Computed values

When initially clean Si(100)-p(2×2) with buckled dimers after adsorption of 8.5 Cl atoms per nm² (1.18 nm² cell) is calculated with r2SCAN+rVV10 (remark: a rebuilt layer, which a real surface needn't reach; this method missed its lab check on level shifts), the E_VBM − E_vac of the slab is -6.23 eV and the lowest empty electronic level of the slab, measured from vacuum is -5.15 eV.

When the etch step (*O)2SiF(OH) + HF(g) → (*O)2SiF2 + H2O(g) (HF replacing OH) on OH-terminated α-quartz SiO2(0001) (geminal silanols, 9.7 OH/nm²) (1.44 nm² cell) is calculated with r2SCAN+rVV10, the vacuum-referenced energy of the slab's highest occupied state after reaction and desorption of any volatile product is -8.17 eV, the E_LUMO of the reacted slab (E_vac = 0, any gas product removed) is -1.96 eV and the Δμ⊥ per cell (outward positive, post-step minus pre-step surface, any gas product gone) is -0.02 e Å.